Calculated properties

PBEsol run on Ca6AuMg [C2/m], (010) surface, 8.7 Å film finished: electronic DOS in a window of about ±0.2 eV centered on the Fermi energy = 1.003 states/eV per atom
r²SCAN run on CoCuGe2(100) surface [Pmn21, #31], 7.0 Å thick finished: electronic DOS in a window of about ±0.2 eV centered on the Fermi energy = 0.621 states/eV per atom
PBE run on Heusler TiFe2Sn [Fm-3m], (110) surface, 6.3 Å film (remark: doubtful) finished: electronic DOS in a window of about ±0.2 eV centered on the Fermi energy = 1.396 states/eV per atom
PBEsol run on TiV3Al2C2(11-20) surface [P3m1, #156], 5.8 Å thick finished: electronic DOS in a window of about ±0.2 eV centered on the Fermi energy = 0.688 states/eV per atom
r²SCAN run on Ti3Co2NiSi3 [Amm2, #38] finished: electronic DOS in a window of about ±0.2 eV centered on the Fermi energy = 0.669 states/eV per atom
revPBE run on YPbPS, (110)-oriented film, about 12 Å thick, orientation given in the ordered crystal's axes, with indium in place of the outermost yttrium finished: electronic DOS in a window of about ±0.2 eV centered on the Fermi energy = 0.249 states/eV per atom
r²SCAN run on Co3Cu2(001) surface [Immm, #71], 6.3 Å thick finished: electronic DOS in a window of about ±0.2 eV centered on the Fermi energy = 0.689 states/eV per atom, spin polarisation in the vicinity of the Fermi level = -63.23 %, highest spin magnetic moment among all atomic sites = 1.899 μ_B
PBEsol run on Co5Pt [P2/m] finished: electronic DOS in a window of about ±0.2 eV centered on the Fermi energy = 1.064 states/eV per atom, spin polarisation in the vicinity of the Fermi level = -67.84 %, highest spin magnetic moment among all atomic sites = 1.790 μ_B
PBEsol run on Fe2NiSi [F-43m, #216] finished: electronic DOS in a window of about ±0.2 eV centered on the Fermi energy = 0.991 states/eV per atom, avg. Fermi velocity vF = 2.773 10⁵ m/s, spin polarisation in the vicinity of the Fermi level = -50.23 %, highest spin magnetic moment among all atomic sites = 2.472 μ_B
PBEsol run on TiMoN [Imma, #74] finished: electronic DOS in a window of about ±0.2 eV centered on the Fermi energy = 0.605 states/eV per atom
rev-vdW-DF2 run on AuSn2 [I4/mmm, #139] finished: electronic DOS in a window of about ±0.2 eV centered on the Fermi energy = 0.377 states/eV per atom
PBEsol run on ScTaGaAl [Pmm2] finished: electronic DOS in a window of about ±0.2 eV centered on the Fermi energy = 0.643 states/eV per atom, avg. Fermi velocity vF = 3.901 10⁵ m/s, Voigt–Reuss–Hill shear modulus = 66.34 GPa, Young's modulus (Voigt–Reuss–Hill average) = 167.8 GPa, polycrystalline Poisson's ratio ν (Hill average) = 0.264, longitudinal wave velocity of the polycrystalline aggregate = 5.139 km/s
PBEsol run on WMoGe2Si2(110) surface [P4mm, #99], 7.0 Å thick finished: electronic DOS in a window of about ±0.2 eV centered on the Fermi energy = 0.714 states/eV per atom
revPBE run on W, (111)-oriented film, ≈7 Å thick, W → Ta substitution at the outermost W sites (remark: doubtful) finished: electronic DOS in a window of about ±0.2 eV centered on the Fermi energy = 0.550 states/eV per atom
LDA run on NbMn, (010) film, about 11 Å thick ({110} on the underlying cubic axes), with V for the outermost Mn finished: electronic DOS in a window of about ±0.2 eV centered on the Fermi energy = 1.171 states/eV per atom, spin polarisation in the vicinity of the Fermi level = 15.95 %, highest spin magnetic moment among all atomic sites = 1.451 μ_B
PBE run on Pd2GeSi(100) surface [Pmn21, #31], 3.5 Å thick finished: electronic DOS in a window of about ±0.2 eV centered on the Fermi energy = 0.521 states/eV per atom
PBEsol run on Au, (110)-oriented film, ≈13 Å thick, Au → Pt substitution at the outermost Au sites finished: electronic DOS in a window of about ±0.2 eV centered on the Fermi energy = 0.608 states/eV per atom
r²SCAN+rVV10 run on AlB2-type YB2(11-20) surface, 11.5 Å thick finished: electronic DOS in a window of about ±0.2 eV centered on the Fermi energy = 0.358 states/eV per atom
r²SCAN run on Hf2Au [I4/mmm, #139] finished: electronic DOS in a window of about ±0.2 eV centered on the Fermi energy = 0.310 states/eV per atom, avg. Fermi velocity vF = 5.468 10⁵ m/s
revPBE run on AgCu2Sn(010) surface [P21/m, #11], 8.9 Å thick finished: electronic DOS in a window of about ±0.2 eV centered on the Fermi energy = 0.299 states/eV per atom
RPBE run on TiNbSi4(110) surface [F222, #22], 8.3 Å thick finished: electronic DOS in a window of about ±0.2 eV centered on the Fermi energy = 0.536 states/eV per atom
r²SCAN run on 1T-TiSe2 finished: electronic DOS in a window of about ±0.2 eV centered on the Fermi energy = 0.230 states/eV per atom, avg. Fermi velocity vF = 3.257 10⁵ m/s
PBEsol run on W2MoSi6(001) surface [Fmmm, #69], 6.8 Å thick finished: electronic DOS in a window of about ±0.2 eV centered on the Fermi energy = 0.691 states/eV per atom
PBE run on MnP-type PdGe(100) surface, 8.6 Å thick finished: electronic DOS in a window of about ±0.2 eV centered on the Fermi energy = 0.377 states/eV per atom
r²SCAN run on FeNiB2 [Pmn21], (100) surface, 9.2 Å film (remark: doubtful) finished: electronic DOS in a window of about ±0.2 eV centered on the Fermi energy = 0.398 states/eV per atom
LDA run on ReCoSi2 [P21], (001) surface, 14.0 Å film finished: electronic DOS in a window of about ±0.2 eV centered on the Fermi energy = 0.628 states/eV per atom
PBEsol run on η-TiNi3(0001) surface, 18.5 Å thick (remark: doubtful) finished: electronic DOS in a window of about ±0.2 eV centered on the Fermi energy = 0.261 states/eV per atom
PBEsol run on C54 TiSi2(001) surface, 4.3 Å thick finished: electronic DOS in a window of about ±0.2 eV centered on the Fermi energy = 0.788 states/eV per atom
LDA run on Hf2CO [R-3m, #166] finished: electronic DOS in a window of about ±0.2 eV centered on the Fermi energy = 0.263 states/eV per atom, avg. Fermi velocity vF = 6.855 10⁵ m/s
PBEsol run on 3R-CaSi2(10-11) surface, 16.1 Å thick finished: electronic DOS in a window of about ±0.2 eV centered on the Fermi energy = 0.361 states/eV per atom
PBE run on W2GeSi3, (010)-oriented film, ~12 Å thick ({110} of the parent tetragonal lattice), outermost Ge replaced by Pt finished: electronic DOS in a window of about ±0.2 eV centered on the Fermi energy = 0.468 states/eV per atom
PBEsol run on Fe2AlB2(100) surface [Cmmm, #65], 4.3 Å thick finished: electronic DOS in a window of about ±0.2 eV centered on the Fermi energy = 0.928 states/eV per atom, spin polarisation in the vicinity of the Fermi level = -34.96 %, highest spin magnetic moment among all atomic sites = 1.294 μ_B